compound & system & method & remark & ¹⁷O QCC (C_Q) [MHz] & electric field gradient asymmetry parameter \\
\hline
amorphous In-Ga oxide (In:Ga = 1:5) & O atom (neighbours Ga at 1.86 Å (which has 4 O), Ga at 1.91 Å (4 O), Ga at 1.94 Å (4 O); 2.72 Å from the defect) at an O vacancy with one H 3.0 Å away (charge -1; as H on metal; the missing O was bonded to 3 Ga; the metals nearest to the vacant site are Ga at 1.4 Å, Ga at 1.7 Å, Ga at 2.2 Å, Ga at 3.5 Å and Ga at 3.5 Å) & HSE06 on r2SCAN geometries & such values missed their lab check; a learned potential made the glass; metals trap two of the electrons, and in HSE06 such forms are almost never as stable as charge +1; includes a lasting rearrangement of the glass & 6.72 & 0.21 \\